formula, symmetry, system, theory, result
AuBe5-type ZrNi₅, -, -1.2% biaxial strain in the (111) plane, DFT-LDA, density of states within about 0.2 eV of the Fermi level 1.176 states/eV per atom; spin polarisation near the Fermi level -24.22 %; largest spin moment on one atom 0.262 μB
potassium zinc antimonide KZnSb, No. 186, -, DFT-LDA, theoretical band gap 0.17 eV
rock-salt HfC, Fm-3m, -, DFT-LDA, volume 12.0 Å³ per atom
ordered MgSi₀.₅Ge₀.₅O₃, No. 146, -, LAK, hole mass (harmonic mean over directions) 2.250 m_e
Cr₄TiCN₄, No. 156, -, GGA-PBE, density 6.331 g/cm³; mean distance to the nearest neighbour 2.033 Å; lattice constant a 2.726 Å; lattice constant c 13.20 Å; mean distance from the Cr site to its 6 nearest neighbours 2.028 Å
SnBiSbSe₄, -, isolated sheet, PET-OMAD-S (machine-learned potential), mean in-plane Young's modulus of the sheet 52.90 N/m
yttrium protactinium oxide YPaO₄, No. 141, -, r2SCAN+D3(BJ), formation energy -4.07 eV per atom
hafnium vanadium carbide HfV₃C₄, No. 12, -, DFT-LDA, density of states within about 0.2 eV of the Fermi level 0.499 states/eV per atom
tin platinum sulfide SnPtS₄, No. 164, +0.75% biaxial strain in the (0001) plane, PBE+D3(BJ), strain normal to the (0001) plane -1.171 %
LuNbN₂Br₂, -, "isolated sheet, on the lattice of ScNbN2Br2", HSE, theoretical smallest direct gap 1.704 eV
YIn4N5, I4/m, -, r²SCAN, density 7.842 g/cm³; mean distance to the nearest neighbour 2.289 Å; lattice constant a 7.404 Å; lattice constant c 4.776 Å; mean distance from the In site to its 6 nearest neighbours 2.348 Å
PbCrO2, P4/mmm, -, GGA-PBE, volume 14.5 Å³ per atom
NiI2, -, sheet, revPBE, hole mass (harmonic mean over directions) 0.540 m_e; largest spin moment on one atom 1.256 μB
Mg2Cd4Se3Te3, P3m1, -, DFT-LDA, formation energy -0.56 eV per atom
SbNbO₄, No. 52, -, MACE-MPA-0 (machine-learned potential), formation energy -2.24 eV per atom
glaserite-type K3NaSe2O8, P-3m1, -3% uniaxial strain along [1-100], DFT-LDA, electron effective mass 0.54 electron masses